First-principles data

formula, space group, functional, result
Ce2Os2I, "P-6m2, No. 187", r2SCAN meta-GGA, mass per unit volume 9.17 g/cm3; cohesive energy of the solid 5.73 eV atom⁻¹; total DOS at the Fermi energy 0.721 per eV per atom
RaSrNi2Si2, "Pcca, No. 54", r2SCAN meta-GGA, V/N 23.8 A^3/atom